Computed values

Within r2SCAN, an O atom (bonded to 2 In, 1 Ga and 1 Zn; 2.39 Å from the defect) at an O vacancy holding one H (charge +1; as H on metal; the missing O was bonded to 1 In and 2 Ga; nearest metals Ga at 1.8 Å, Ga at 2.0 Å, In at 2.5 Å, In at 3.2 Å and Zn at 3.2 Å) in a-InGaZnO4 cooled at a rate of 270 × 10¹² K/s (remark: not checked against measurements; a learned potential made the glass; includes a lasting rearrangement of the glass; without the cell's charged background, about 0.2 eV higher per unit of positive charge; with the core hole its sign may differ) is found to have an initial-state O 1s binding-energy shift (relative to its element's mean in the defect-free film) of 0.65 eV and an initial-state O 1s binding-energy shift (relative to the same atom without the defect) of 0.50 eV.